Compound	Space group	Method	Net magnetic moment [μB per atom]
triclinic NaRu2(P2O7)2	P-1	r2SCAN	0.14
monoclinic V4Mn2Ge3C3	C2/c	r2SCAN	0.00
GdHICl	P63mc	r²SCAN+rVV10	0.00
Li3PuN3	I4/mmm	r2SCAN	0.14
La3Zn3Al2	Cmcm	r2SCAN	0.00
orthorhombic FePSe	Pmn21	r2SCAN	0.00
tetragonal KCrBrCl2	P4/mmm	r²SCAN+U+rVV10	0.80
Ni6SnTe2	I4mm	r2SCAN	0.02
hexagonal Sr4Mn3Ge3O15	P63/m	r²SCAN+U	0.44
tetragonal Pt2NiAl intermetallic	P4/mmm	r2SCAN	0.21
NaPu(SO4)2	I-4	r2SCAN	0.42
trigonal Sc3CoIr2 intermetallic	P-3m1	r2SCAN	0.00